Simulation summary

When ordered Zn₀.₈Cd₀.₂S₀.₂Se₀.₄Te₀.₄ in Cm is calculated with Stillinger-Weber (force field), the volume is 25.4 Å³/atom.
We ran MACE-MPA-0 (machine-learned potential) on TiSn₂SiO₈ in P3m1 and found that its volume is 25.0 Å³/atom.